According to HSE06, Cd on As's site in As2Se3 (space group C2/m) (on the 4i site with 6 Se neighbours at a mean 2.68 Å) has a distance from the Cd atom to its nearest neighbour, Se (charge -1) of 2.74 Å and a displacement of the Cd atom from the lattice site (charge -1) of 0.09 Å.
At the PBEsol level, a single Hf adatom at a type-A step edge (square microfacet) of Pd(111) (remark: the same calculation in r2SCAN+rVV10 missed its lab check on barriers; the adatom is metastable, as it's lower once it enters or rearranges the surface) shows a hopping barrier on the upper terrace of 0.091 eV, a hopping barrier along the step's foot of 0.633 eV, a barrier for descending the step by a hop, from its upper edge of 1.360 eV, a Ehrlich-Schwoebel barrier by a hop (descent saddle less terrace saddle) of 1.269 eV, a barrier for descending the step by exchange, from its upper edge of 0.224 eV and a Ehrlich-Schwoebel barrier by exchange (descent saddle less terrace saddle) of 0.133 eV.
At the LAK ΔSCF on r²SCAN geometries level, the O atom (of those within 4 Å) whose 1s level changes most at an O vacancy holding one H (charge +1) in amorphous In-Ga-Zn oxide (In:Ga:Zn = 1:3:6) (remark: not checked against measurements; a learned potential made the glass; without the cell's charged background, about 0.2 eV higher per unit of positive charge; some sites include a lasting rearrangement of the glass) shows a core-level O 1s binding-energy shift (relative to its element's mean in the defect-free film, mean over the 3 sites where it's bonded to 1 In, 1 Ga and 2 Zn) of 0.43 eV.
At the r²SCAN on HSE06 geometries level, K_Al in wurtzite AlN (charge +1, spin 3/2, about C3v symmetry, nucleus: Al with 4 N at 1.86 to 1.89 Å, 1.89 Å from the atom with the most spin, mean of 6 alike) (remark: a state with opposed spins is lower; the ground state is unsure; the sign means little, as η is near 1) shows a quadrupole coupling eQVzz/h of ²⁷Al of 4.11 MHz.
At the transition-state theory on r²SCAN+rVV10 level, the reaction Zr-O + NH3 → Zr-NH2 + H-O of one molecule with one Zr-O bond in non-crystalline Zr2Al2O7 (at one 2.17 Å bond picked for a low transition state, with the attacked Zr bonded to 7 O, and the leaving O to 1 Al and 2 Zr at angles of 99° and 138° to the bond) (remark: not checked against measurements; a learned potential made the glass; rough, as the saddle's unstable mode wasn't resolved; the attacked bond doesn't fully break; no tunnelling or back reaction) shows a log10 of the prefactor in s⁻¹ (including the zero-point term, 25 °C) of 15.1, a log10 of the prefactor in s⁻¹ (including the zero-point term, 400 °C) of 13.9 and a log10 of the prefactor in s⁻¹ (including the zero-point term, 900 °C) of 13.6.
According to RPBE on r²SCAN geometries, Zn_Mo in MoN (space group No. 62) (remark: not checked against measurements; the perfect host can distort, which makes this less sure) has a solution energy (against bulk Zn and bulk Mo) of 1.43 eV.
According to HSE06-D3(BJ)//r²SCAN+rVV10, the reaction O-H* + WF6 → O-WF5* + HF (first ligand exchange) on α-cristobalite SiO2(101) bearing 2.4 OSiMe3 groups and 2.4 OH groups per nm² (1.63 nm² cell) has a calculated gap of the thin slab with its surface states (before the step) of 6.73 eV, a highest occupied level of the slab (before the step, relative to vacuum) of -7.51 eV, a lowest unoccupied level of the slab (before the step, relative to vacuum) of -0.79 eV, a calculated gap of the thin slab with its surface states (at the transition state) of 2.83 eV, a calculated gap of the thin slab with its surface states (after the step, with any gaseous product gone) of 3.13 eV and a highest occupied level of the slab (after the step, with any gaseous product gone, relative to vacuum) of -7.57 eV.
According to HSE06, W on Hf's site next to a vacancy of Hf in monoclinic HfO2 (space group P21/c) (charge -3, spin 1/2, about C1 symmetry, nucleus: O with 1 W at 1.81 Å and 1 Hf at 2.06 Å, 1.81 Å from the atom with the most spin) has an isotropic ¹⁷O hyperfine coupling a of 2.65 MHz, an axial ¹⁷O hyperfine coupling b (A∥ = a + 2b) of 2.74 MHz, a quadrupole coupling eQVzz/h of ¹⁷O of 2.70 MHz, a field-gradient asymmetry η of 0.47, a net spin on the atom (in its Voronoi cell) of 0.001 electrons and a net p spin on the atom (in its PAW sphere) of -0.013 electrons.
According to r²SCAN+rVV10, a bilayer of GaSe-type GaInSe2 (Se-In-Ga-Se from the bottom) on GaSe-type GaInSe2 (Se-Ga-In-Se from the bottom) with its upper layer shifted 1/6 of the cell's long diagonal from AbbA AbbA stacking (sites lettered from the bottom, anions in capitals, AbbA BccB is at 1/3) (remark: not checked against measurements) has an energy relative to AbbA BccB stacking of 44.56 meV per unit cell, an interlayer spacing between the facing atomic planes of 3.565 Å and an electrostatic potential step (vacuum above minus below) of 0.2 mV.
At the rev-vdW-DF2 level, gaseous Os(CO)4Cl2 (from the crystal with space group C2/c, 2 formula units per primitive cell) shows a dipole moment of 4.02 D, a lowest harmonic wavenumber of 65 cm-1, a mean Os-Cl bond length of 2.422 Å and a mean Os-C bond length of 1.950 Å.
At the r2SCAN level, Fe diffusion in bulk Cu (remark: this method missed its lab check) shows a migration barrier of the pair of substitutional Fe and a vacancy on Cu sites of 0.79 eV.
At the ωB97M-V//ωB97X-D3(BJ) level, gaseous Co(C4H6) (name: (butadiene)cobalt) (remark: not checked against measurements; a ground state's spin is unsure; spin-contaminated) shows an adiabatic electron affinity of 0.57 eV.
At the r2SCAN level, substitutional Ga on the Al site near the interface of Al2O3 on GaN(0001) (4.8 Å into the amorphous Al2O3 from interface 1, the Ga face, (0001), of GaN against Al2O3, at a site bonded to 4 O) (remark: one site in one model; one charge is only metastable; the same calculation in HSE06 missed its lab check) shows a transition level above valence band of GaN (-1/-2) of 2.51 eV.
At the LC-ωPBE-D3(BJ)/SMD//B3LYP-D4 with no outer waters level, the aqueous conversion of [Pd(C2H4NO2)2] (square planar, singlet, ligand bound by 2 amine N and 2 carboxyl O) to [Pd(C2H4NO2)2(H2O)] (square planar, singlet, ligand bound by 2 amine N and 1 carboxyl O) (balanced by liquid water; ligand, in any protonation state: glycinate) (remark: not checked against measurements) shows a standard Gibbs energy change at 25 °C of 37.3 kJ/mol.
According to rev-vdW-DF2, solid Mg(C6H8B)2 (C6H8B has SMILES CB1C=C[CH-]C=C1) (molecular crystal, space group P21/c, 2 formula units per primitive cell) (remark: this method missed its lab check on differences between like compounds; probably too high, as the crystal has no thermal expansion or disorder; a very soft mode may overstate the entropy and pressure) has a sublimation entropy at 298 K and 1 bar of 216 J/(mol K).
According to r²SCAN with a full core hole, an O atom (neighbours Ga at 1.82 Å (which has 4 O), Ga at 1.93 Å (5 O), Ga at 2.01 Å (5 O)) in amorphous indium-gallium oxide (1:2 In:Ga) (defect-free, quenched sample 5, 1 eV broadening, energy scale calibrated to ZnO's measured peak) (remark: not checked against measurements; a learned potential made the glass) has a peak cross-section of the O K-edge absorption (1st of 2 peaks) of 1.26 Mb and a peak cross-section of the O K-edge absorption (2nd of 2 peaks) of 0.73 Mb.
According to DD-PBE0, interstitial F in amorphous InGaZnO4 of low density (4.75 g/cm³) (at a site where it rests at charge -1 as a fluoride ion, with F bonded to Zn at 1.93 Å, In at 2.25 Å, Fermi level at the conduction band minimum, against ½F2) (remark: a learned potential made the glass; not checked against measurements; one site in one model) has a formation energy (charge -1) of -4.45 eV.
At the rev-vdW-DF2 + harmonic transition-state theory level, O diffusion into the Si-terminated IrSi(011) surface (axes b < a < c, the most weakly bound atom of an adsorbed layer of 5.1 O atoms/nm² (4 per cell), with the others left on the surface, from its most stable site on the surface to that up to 2.15 Å deep) (remark: not checked against measurements; the layer reconstructs the surface, and other reconstructions may be lower; metastable, as a structure with a displaced host atom lies lower; a whole plane shifted sideways, so it may depend on the slab's size; rough, as the saddle is mainly a motion of other atoms; the saddle leads to a state with another adatom moved) shows a log10 of the rate constant in s⁻¹ (200 °C) of -0.7, a log10 of the rate constant in s⁻¹ (300 °C) of 1.7 and a log10 of the rate constant in s⁻¹ (400 °C) of 3.3.
According to r2SCAN, Li_Ba in tetragonal perovskite BaTiO3 (remark: the perfect host is probably unstable at 0 K) has a Bader charge of the Li atom (defect charge +1) of 0.92 e and a Bader charge of the Li atom (defect charge -1) of 0.92 e.
According to r2SCAN, Al on Hf's site in HfZrO4 (space group Pc) (net spin 1 μB at charge 0 and 0 μB at charge -1) (remark: the same atoms are lower as another defect; the host also self-traps holes; from an extrapolated curve; such barriers missed their lab check, and real ones can be far lower) has a classical capture barrier from the configuration-coordinate curves (hole capture at charge -1) of 0.09 eV and a Marcus capture barrier (hole capture at charge -1) of 0.12 eV.
According to r2SCAN, W diffusion along the (21-31) twin boundary in hcp Ru (remark: this method missed its lab check) has an activation energy including any defect formation (along [-12-1-3]) of 3.21 eV, an activation energy including any defect formation (in the plane, perpendicular to [-12-1-3]) of 3.27 eV, an activation energy in the easiest direction minus the bulk's of -2.06 eV and an activation energy in the easiest direction minus the bulk's, plus the segregation energy of -2.30 eV.
According to LAK with a full core hole on r²SCAN geometries, an O atom (of a hydroxyl; neighbours Zn at 1.99 Å (which has 4 O), Zn at 2.04 Å (4 O), Zn at 2.10 Å (5 O); H at 0.966 Å; 0.97 Å from the defect) at interstitial H (charge +1; as a hydroxyl; nearest metals Zn at 2.3 Å, Zn at 2.4 Å, Zn at 2.4 Å, Zn at 2.5 Å and Zn at 2.9 Å) in amorphous indium-zinc oxide (1:5 In:Zn) (1 eV broadening, energy scale calibrated to ZnO's measured peak) (remark: such values missed their lab check; a learned potential made the glass; includes a lasting rearrangement of the glass) has a peak energy of the O K-edge absorption (5th of 5 peaks) of 546.4 eV.
According to HSE06, an N vacancy near the interface of SiO2 on Si3N4 (1.8 Å into the amorphous Si3N4 from interface 1) (remark: one site in one model; shallow levels aren't counted; the defect moves or rebonds away from this site) has a stable charge with the Fermi level at the VBM of amorphous Si3N4 of 1 e and a stable charge with the Fermi level at the CBM of amorphous Si3N4 of -1 e.
At the PBEsol on HSE06 geometries level, an O vacancy (charge +2; 0.6 Å into the amorphous SiO2 from the interface; nearest its centre are Si at 1.9 Å, O at 2.1 Å and Si at 2.2 Å) in a stack of heterostructure of SiO2 on 4H-SiC with (11-20) substrate orientation (remark: atoms' shifts narrowly missed their lab check; one small model of the interface) shows an initial-state O 1s binding-energy shift caused by the defect (one atom 3.4 Å from the defect's centre) of 0.84 eV, an initial-state Si 2p binding-energy shift caused by the defect (one atom 3.4 Å from the defect's centre) of 1.04 eV, an initial-state O 1s binding-energy shift caused by the defect (one atom 3.5 Å from the defect's centre) of 0.93 eV, an initial-state Si 2p binding-energy shift caused by the defect (one atom 3.6 Å from the defect's centre) of 0.96 eV and an initial-state O 1s binding-energy shift caused by the defect (one atom 3.6 Å from the defect's centre) of 0.80 eV.